First-principles data

Within G0W0@r2SCAN, Ti<sub>9</sub>Sc<sub>8</sub>ZnN<sub>18</sub> in C2/m, No. 12 (start: r²SCAN) is found to have a quasiparticle renormalization factor Z at E<sub>F</sub> from G₀W₀ on top of r²SCAN of 0.66, a G0W0 band narrowing at the Fermi level (r2SCAN starting point) of 0.00 % and a G0W0 occupied bandwidth (r2SCAN starting point) of 8.52 eV. AlGaCu in F-43m, No. 216 (start: r²SCAN) was studied in G0W0@r2SCAN, where its quasiparticle renormalization factor Z at E<sub>F</sub> from G₀W₀ on top of r²SCAN equals 0.75, its G0W0 band narrowing at the Fermi level (r2SCAN starting point) equals -1 % and its G0W0 occupied bandwidth (r2SCAN starting point) equals 11.17 eV. Within G0W0@r2SCAN, Nb<sub>2</sub>KO<sub>4</sub>F<sub>2</sub> in P3<sub>2</sub>21, No. 154 (start: r²SCAN) is found to have a quasiparticle renormalization factor Z at E<sub>F</sub> from G₀W₀ on top of r²SCAN of 0.59, a G0W0 band narrowing at the Fermi level (r2SCAN starting point) of 6 % and a G0W0 occupied bandwidth (r2SCAN starting point) of 0.57 eV.